* clean (100)-oriented MgO surface, N atom (bonded to 2 C and Si, and to Mg of the surface; one of 2 alike) of intact adsorbed SiMe2(NMe2)2, coverage = 0.71/nm2: r²SCAN ΔSCF on r²SCAN+rVV10 geometries (remark: not checked against measurements) ΔBE(N 1s) relative to N bonded to 2 C and 1 Si in Me2Si(NMe2)2(g) 0.33 eV, N 1s BE shift (initial-state only, vs. N bound to 2 C and Si in (Me2N)2SiMe2 gas) 1.27 eV, N 1s core-level shift due to final-state relaxation (reference: nitrogen attached to 2 C and one Si in an isolated SiMe2(NMe2)2 molecule) -0.94 eV
* elementary step cyclo[CH(O)CHCH$_{2}$CH$_{2}$CHCH]* → cyclo[CH(O)CHCHCH$_{2}$CHCH]* + H* on the Rh(100) surface: optB88-vdW//rev-vdW-DF2 (remark: not checked against measurements) reaction energy for separately adsorbed reactants and products -0.45 eV
* germanium (Ge), C$_{Ge}$–P$_{Ge}$ complex, N↑ − N↓ equivalent to 0 μB at q = +1 and 1 μB at q = 0: HISS (remark: a lower electronic state was found; the pair isn't bound at some charges; one vibration describes it poorly; from an extrapolated curve; such values missed their lab check) mean number of phonons emitted (Huang–Rhys factor) on relaxing in charge state 0 from the charge +1 geometry 50
* zinc(II) sulfide (ZnS) [No. 216], substitutional Cl on the S site at the Zn-core 30° Shockley partial, Burgers vector 1/6⟨112⟩, line along ⟨110⟩, glide plane (111), core structure: glide set, unreconstructed, one defect per 15.2 Å of line: r²SCAN (remark: not checked against measurements; includes the potential of a charged line, which depends on the cell) Fermi level above the bulk VBM at which the defect at the core changes between charge states +1 and -1 1.46 eV
* ordered Ga$_{0.25}$Al$_{0.75}$P [No. 215], Fe$_{Al}$ center, alloy with an ordered atomic arrangement: HSE Fe–P nearest-neighbour bond length for charge 0 2.36 Å, magnitude of the Fe displacement from its lattice site for defect charge 0 0.00 Å, Fe–P nearest-neighbour bond length for charge -1 2.38 Å, magnitude of the Fe displacement from its lattice site for defect charge -1 0.00 Å
* amorphous In-Ga-Zn-O (In:Ga:Zn = 3:1:1), O atom (neighbours Ga at 1.96 Å (which has 3 O), In at 2.15 Å (4 O), In at 2.23 Å (5 O), In at 2.35 Å (6 O); 2.56 Å from the defect) at an O vacancy with one H 2.4 Å away (charge 0; as H on metal; the missing O was bonded to 3 In and 1 Ga; the metals nearest to the vacant site are Ga at 1.6 Å, In at 2.3 Å, In at 2.5 Å, In at 3.6 Å and Ga at 3.8 Å): HSE06 on r²SCAN geometries (remark: a learned potential made the glass; it may ionize in a larger cell; this form is never the stable one in HSE06) s-orbital spin population in the atom's PAW sphere 0.014 electrons, α minus β p-electron population in the atom's PAW sphere 0.057 electrons
* bare α-Al2O3(0001), ligand transfer O* + BF3 → O-BF2* + F*, which hands F to a top Al atom (originally bonded to 3 O), 1.37 nm² cell: r²SCAN+rVV10 zero-point vibrational energy correction to the barrier from the adsorbed state -0.01 eV, ZPE(TS) − ZPE(separated reactants) 0.01 eV, zero-point energy correction to the pre-reaction adsorption energy 0.03 eV
* bare tetragonal W2N(001), of the β-Mo2N type, ordered monolayer of the thiol C18H38S (R-SH → RS* + ½ H2, R = octadecyl), 5.46 molecules per nm², 1 per cell: rev-vdW-DF2 tail gauche bond count 0 per cell, average number of bonds between adsorbate and surface, N$_{b}$ 2 per molecule, average length of the bonds between the molecule's sulfur and surface tungsten 2.54 Å
* ordered In$_{0.5}$Ga$_{0.5}$As, Ga PKA, CuAu-ordered zinc-blende lattice, recoiling atom coordinated by 4 As, 144-atom supercell at 0 K, launched roughly 3° away from [-1-1-1] (68° from the nearest bonded neighbour), 2.2 Å impact parameter on the In atom 3.5 Å ahead: r²SCAN molecular dynamics peak kinetic energy of the most energetic secondary recoil for a primary recoil of 6.91 eV 1.9 eV, peak kinetic energy of the most energetic secondary recoil for a primary recoil of 7.57 eV 0.2 eV, peak kinetic energy of the most energetic secondary recoil for a primary recoil of 8.29 eV 0.3 eV
* aminated monoclinic HfO$_{2}$(001) (bridging NH$_{2}$: 3.8 nm⁻², bridging OH: 3.8 nm⁻²), N atom (bonded to 2 C and Hf, and to Hf of the surface) of intact adsorbed Hf(NMe2)4, coverage = 0.95/nm2: r²SCAN ΔSCF on r²SCAN+rVV10 geometries (remark: not checked against measurements; the surface is metastable, as it has a lower form; at best metastable, as a reacted form is lower) N 1s binding energy shift relative to N bonded to 2 C and one Hf in gas-phase TDMAH -1.14 eV, initial-state N 1s binding energy shift (vs. N bound to 2 C and Hf in gaseous TDMAH) 0.00 eV, part of the N 1s core-level shift arising from screening of the core hole, referenced to N bonded to 2 C and Hf in tetrakis(dimethylamino)hafnium vapor -1.14 eV
* tungsten semicarbide (W$_{2}$C) [No. 162], Y$_{W}$ center, chemical potentials bounded by the elemental phases or spontaneous vacancy formation, competing compounds not considered: PBEsol on r²SCAN geometries (remark: not checked against measurements) Y impurity formation energy in the W-rich limit, referenced to bulk Y 0.22 eV, Y impurity formation energy in the C-rich limit, referenced to bulk Y 0.11 eV
* gas-phase dissociation CuF(hfac)⁺ → CuF + hfac⁺ (rearranged), hfac: hexafluoroacetylacetonato: ωB97M-V//ωB97X-D3(BJ) (remark: not checked against measurements; a ground state's spin is unsure) fragmentation energy at 0 K 3.07 eV
* 3C-SiC [F-43m], Au on Si's site, 3C polytype, charge 0, spin 3/2, about Td symmetry, nucleus: C with 4 Si at 1.88 to 1.89 Å, 4.78 Å from the atom with the most spin, mean of 12 alike: HSE smallest-magnitude principal value of the ¹³C hyperfine tensor 3.99 MHz, ¹³C hyperfine tensor eigenvalue with the second-largest absolute value 4.00 MHz, ¹³C hyperfine tensor eigenvalue with the largest absolute value 7.92 MHz, core-polarization contribution to the ¹³C isotropic hyperfine coupling constant -1.27 MHz
* clean monoclinic ZrO$_{2}$(-111) surface, surface O atom (bonded to 2 Zr, and to C of the adsorbate; 0.1 Å above the adsorbate-free surface's top heavy atom) beside intact adsorbed CoCp(CO)2, coverage = 0.75/nm2: r²SCAN on r²SCAN+rVV10 geometries Bader effective charge of oxygen in the ground state -1.29 e
* gallium(III) arsenide (GaAs) [No. 216], substitutional Cr on the Ga site at the As core of the Lomer edge dislocation, Burgers vector 1/2⟨110⟩, line along ⟨110⟩, glide plane (001), core structure: 5/7 ring, one defect per 16.0 Å of line: r²SCAN (remark: this method missed its lab check in Si; may be much too strong, as the cell's other dislocations add to the shear; the clean dislocation would itself be charged; includes the potential of a charged line, which depends on the cell; the crystal between the cell's cores is strongly sheared) defect–dislocation binding energy for q = -1, positive for attraction 1.18 eV
* Ge–Ge bond rupture on H₂O attack in aqueous medium (germanium represented by the cluster Ge(GeH$_{3}$)(OH)$_{2}$–GeH$_{3}$), model with 2 extra explicit waters, reacting directly in pure water without forming an adduct: r²SCAN-D4/SMD//B3LYP-D4 (remark: this method missed its lab check; ωB97M-V's barriers for Ge and SiGe are far above those from measured etch rates) largest free energy barrier at 25 °C measured from the reactants or any preceding minimum 132.0 kJ mol⁻¹, log10 k (Eyring, per bond, k in s⁻¹, 25 °C, pure water) -10.3